crystal  symmetry  case  functional  energy in PBEsol above the mixture of its competing phases [meV per atom]
hexagonal B1 Be3 Ni2  P6₃/mmc, hexagonal  compare: mixture  PBEsol against the same mixture  33
rhombohedral Be11 Ce2 Fe6  R3̄m, rhombohedral  compare: mixture  PBEsol against the same mixture relaxed again  144
cubic Fe2 Si1 Ta1  Fm3̄m, cubic  compare: mixture  PBEsol against the same mixture relaxed again  30
monoclinic B1 Ge1 O2  C2, monoclinic  compare: mixture  PBEsol against the same mixture relaxed again  108
tetragonal Ga1 Si1 Th1  I4₁md, tetragonal  compare: mixture  PBEsol against the same mixture relaxed again  34
rhombohedral Be17 Fe2  R3̄m, rhombohedral  compare: mixture  PBEsol against the same mixture relaxed again  -23
rhombohedral C5 Hf1 W4  R3m, rhombohedral  compare: mixture  PBEsol against the same mixture relaxed again  90
Sc2Fe3Si3  P4/nmm  compare: mixture  PBEsol against the same mixture relaxed again  59
alpha-Co₂Si  -  compare: mixture  PBEsol against the same mixture relaxed again  -94
trigonal B5 C2 N5  P3m1, trigonal  compare: mixture  PBEsol against the same mixture relaxed again  49
tetragonal C2 Ca1  I4/mmm, tetragonal  compare: mixture  PBEsol against the same mixture relaxed again  205
trigonal Ni1 Pt5 Sr3  P3̄m1, trigonal  compare: mixture  PBEsol against the same mixture relaxed again  -3
trigonal Li1 S4 Sc1 Zn2  P3m1, trigonal  compare: mixture  PBEsol against the same mixture relaxed again  30
orthorhombic Al1 B12 Co2 Ti1 V3  Imm2, orthorhombic  compare: mixture  PBEsol against the same mixture relaxed again  19
cubic Cl6 Fr2 In1 Na1  Fm3̄m, cubic  compare: mixture  PBEsol against the same mixture relaxed again  -20